First-principles data

| Compound | Symmetry | Case | Theory | Remark | Result |
|---|---|---|---|---|---|
| cubic SiC2N4 | Pn-3m, No. 224 | - | PET-MAD-S 1.6 (machine-learned potential) | - | volume 20.8 Å³ per atom |
| tetragonal AuGaSe2 | P-4m2, No. 115 | - | rev-vdW-DF2 | - | volume 25.5 Å³ per atom |
| Li2ZrGeN2O2 | Pmm2 | - | r²SCAN | - | mean distance from Zr to its 6 nearest neighbours 2.148 Å |
| tetragonal LiHg2BSe4 | I-4, No. 82 | -3% equibiaxial strain in (001) | HSE | without LO-TO splitting | top optical phonon 604 cm⁻¹ |
| monoclinic Cu2NiPbO4 | P2/m, No. 10 | constrained to the Cu2NiSnO4 lattice | r²SCAN | - | net moment 0.25 μB per atom |
| Ti2V2N3 | C2/m | - | GGA-PBEsol | doubtful: the average over energy may be far from the value at the Fermi level itself, and can even change the other way | density of states within about 0.2 eV of the Fermi level 0.515 states/eV per atom |
| tetragonal Nb3MoRu2 | P4/mmm, No. 123 | - | HSE | - | elastic constant C44 92.50 GPa; Poisson's ratio (Hill average) 0.307; longitudinal speed of sound in a polycrystal 6.305 km/s; transverse speed of sound in a polycrystal 3.327 km/s; elastic Debye temperature 440.5 K |
| rhombohedral CdSiF6 | R-3, No. 148 | +1% equibiaxial strain in (10-10) | GGA-PBEsol | - | lowest optical phonon at the zone centre (negative if imaginary) 102.1 cm⁻¹ |
| orthorhombic CuPtSn8 | C222, No. 21 | - | optPBE-vdW | - | volume 25.3 Å³ per atom |
| monoclinic Al3GaN3P | Cm, No. 8 | - | HSE | - | mean electron mass 0.28 electron masses |
| rhombohedral CsVCl6 | R-3, No. 148 | - | PET-OMAD-S (machine-learned potential) | - | lowest optical phonon at the zone centre (negative if imaginary) 48.56 cm⁻¹ |
| tetragonal Au2ZnSiSe4 | I-4, No. 82 | - | HLE16 | doubtful | mean electronic relative permittivity 7.481; long-wavelength refractive index (mean over directions) 2.735 |